r²SCAN+rVV10 with HSE06 band edges predicts that BaNiO3(10-10)/MgPdF6(0001) has a VBO (film − the substrate) of 2.16 eV and a CBO (film − the substrate) of 1.12 eV. HSE06 + spin-orbit coupling predicts that InP/AlAs grown on In<sub>0.125</sub>Ga<sub>0.875</sub>As(110) has a CBO (second layer − the first layer) of 0.279 eV, a VBO (first layer − the second layer) of 0.283 eV, a calculated energy gap of the first layer of 1.41 eV and a calculated energy gap of the second layer of 1.97 eV. r²SCAN+rVV10 gives BiITe on InSe an E<sub>bind</sub> of 11.5 meV/Å^2, an interlayer spacing of 3.58 angstrom and an interface dipole barrier of -0.0333 eV. r²SCAN+rVV10 predicts that P-3m1 Ge2As2Te5(0001) on C2/m As2Te3(001) has a W<sub>sep</sub> of 0.329 J/m2, a minimum distance across the interface d<sub>min</sub> of 3.29 angstrom and a potential step due to the interface dipole of -0.122 eV.